Calculated properties

formula; space group; system; functional; result
Zn3Ga2Si3N8; No. 35; V_N^{×} (next to 1 Ga, 1 Si and 2 Zn), supercell size: 32 atoms, reference: pure elements; GGA-PBEsol; E_f 2.91 eV
Au4InSn2; Pbam; -; DFT-LDA; electronic density of states near the Fermi level (within about 0.4 eV) 0.351 states/eV per atom